Calculations on amorphous Hf1O1.71N0.19 on GaN with dielectric-dependent PBE0 (remark: a learned potential made the glass) yield a calculated E$_{g}$ (insulator) of 5.30 eV. With dielectric-dependent PBE0, we obtain for amorphous Nb0.8Sc0.2O2.3 on GaN (remark: a learned potential made the glass) a calculated E$_{g}$ (insulator) of 5.28 eV. With dielectric-dependent PBE0, we obtain for amorphous Zr0.8Sc0.2O1.9 on 4H-SiC (remark: a learned potential made the glass) a calculated E$_{g}$ (insulator) of 5.72 eV. With dielectric-dependent PBE0, we obtain for AlBN$_{2}$/GaN (remark: a learned potential made the glass) a calculated E$_{g}$ (insulator) of 4.65 eV. Calculations on Si$_{0.8}$Al$_{0.2}$O$_{0.76}$N$_{0.76}$/4H-SiC with dielectric-dependent PBE0 (remark: a learned potential made the glass) yield a calculated E$_{g}$ (insulator) of 6.11 eV. With dielectric-dependent PBE0, we obtain for Be$_{0.6}$Ta$_{0.4}$O$_{1.6}$/GaN (remark: a learned potential made the glass) a calculated E$_{g}$ (insulator) of 6.22 eV. With dielectric-dependent PBE0, we obtain for Ho$_{0.6}$Al$_{0.4}$O$_{1.5}$/GaN (remark: a learned potential made the glass; 4f levels left out) a calculated E$_{g}$ (insulator) of 6.14 eV. With dielectric-dependent PBE0, we obtain for Si$_{0.7}$Sc$_{0.3}$O$_{1.85}$/GaN (remark: a learned potential made the glass) a calculated E$_{g}$ (insulator) of 8.25 eV. With dielectric-dependent PBE0, we obtain for amorphous Al0.8Zr0.2O1.6 on 4H-SiC (remark: a learned potential made the glass) a calculated E$_{g}$ (insulator) of 6.92 eV. With dielectric-dependent PBE0, we obtain for La$_{0.8}$Si$_{0.2}$O$_{1.37}$N$_{0.15}$/4H-SiC (remark: a learned potential made the glass) a calculated E$_{g}$ (insulator) of 4.67 eV. With dielectric-dependent PBE0, we obtain for Y$_{0.6}$Hf$_{0.4}$O$_{1.7}$/GaN (remark: a learned potential made the glass) a calculated E$_{g}$ (insulator) of 6.00 eV. With dielectric-dependent PBE0, we obtain for La$_{0.6}$Si$_{0.4}$O$_{1.46}$N$_{0.16}$/GaN (remark: a learned potential made the glass) a calculated E$_{g}$ (insulator) of 5.36 eV. Calculations on Al$_{0.8}$Zr$_{0.2}$O$_{1.37}$N$_{0.15}$/4H-SiC with dielectric-dependent PBE0 (remark: a learned potential made the glass) yield a calculated E$_{g}$ (insulator) of 6.15 eV. With dielectric-dependent PBE0, we obtain for Al$_{0.8}$Be$_{0.2}$O$_{1.4}$/GaN (remark: a learned potential made the glass) a calculated E$_{g}$ (insulator) of 7.33 eV. Calculations on Al$_{0.7}$Sn$_{0.3}$O$_{1.2}$N$_{0.3}$/GaN with dielectric-dependent PBE0 (remark: a learned potential made the glass) yield a calculated E$_{g}$ (insulator) of 3.92 eV. Calculations on amorphous SiO2 on 4H-SiC with dielectric-dependent PBE0 (remark: a learned potential made the glass) yield a calculated E$_{g}$ (insulator) of 9.83 eV. Calculations on Si$_{0.6}$Sc$_{0.4}$O$_{1.8}$/GaN with dielectric-dependent PBE0 (remark: a learned potential made the glass) yield a calculated E$_{g}$ (insulator) of 7.85 eV. Calculations on MgO/4H-SiC with dielectric-dependent PBE0 (remark: a learned potential made the glass) yield a calculated E$_{g}$ (insulator) of 5.66 eV. With dielectric-dependent PBE0, we obtain for Hf$_{0.6}$Ba$_{0.4}$O$_{1.6}$/4H-SiC (remark: a learned potential made the glass) a calculated E$_{g}$ (insulator) of 5.58 eV. Calculations on AlLaO$_{3}$/4H-SiC with dielectric-dependent PBE0 (remark: a learned potential made the glass) yield a calculated E$_{g}$ (insulator) of 6.15 eV. Calculations on Ca$_{0.9}$Al$_{0.1}$O$_{1.05}$/GaN with dielectric-dependent PBE0 (remark: a learned potential made the glass) yield a calculated E$_{g}$ (insulator) of 5.30 eV. Calculations on Nd$_{0.8}$Sc$_{0.2}$O$_{1.5}$/GaN with dielectric-dependent PBE0 (remark: a learned potential made the glass; 4f levels left out) yield a calculated E$_{g}$ (insulator) of 5.16 eV. With dielectric-dependent PBE0, we obtain for Zn$_{0.9}$Hf$_{0.1}$O$_{1.1}$/GaN (remark: a learned potential made the glass) a calculated E$_{g}$ (insulator) of 3.38 eV. Calculations on Al$_{2}$Zn$_{2}$O$_{5}$/GaN with dielectric-dependent PBE0 (remark: a learned potential made the glass) yield a calculated E$_{g}$ (insulator) of 5.30 eV. With dielectric-dependent PBE0, we obtain for Al$_{0.9}$Sn$_{0.1}$O$_{1.13}$N$_{0.28}$/GaN (remark: a learned potential made the glass) a calculated E$_{g}$ (insulator) of 4.73 eV. Calculations on Al$_{0.8}$Sr$_{0.2}$O$_{1.4}$/4H-SiC with dielectric-dependent PBE0 (remark: a learned potential made the glass) yield a calculated E$_{g}$ (insulator) of 6.89 eV. With dielectric-dependent PBE0, we obtain for La$_{0.7}$Al$_{0.3}$O$_{1.5}$/4H-SiC (remark: a learned potential made the glass) a calculated E$_{g}$ (insulator) of 5.51 eV. With dielectric-dependent PBE0, we obtain for Ho$_{0.7}$Si$_{0.3}$O$_{1.65}$/GaN (remark: a learned potential made the glass; 4f levels left out) a calculated E$_{g}$ (insulator) of 6.36 eV. With dielectric-dependent PBE0, we obtain for amorphous Si0.5Ta0.5O1.93N0.21 on 4H-SiC (remark: a learned potential made the glass) a calculated E$_{g}$ (insulator) of 6.15 eV. Calculations on amorphous Al0.9Sc0.1O1.5 on GaN with dielectric-dependent PBE0 (remark: a learned potential made the glass) yield a calculated E$_{g}$ (insulator) of 7.00 eV. With dielectric-dependent PBE0, we obtain for Al$_{0.8}$Ga$_{0.2}$O$_{1.5}$/GaN (remark: a learned potential made the glass) a calculated E$_{g}$ (insulator) of 6.60 eV. With dielectric-dependent PBE0, we obtain for amorphous AlPO4 on 4H-SiC (remark: a learned potential made the glass) a calculated E$_{g}$ (insulator) of 9.06 eV.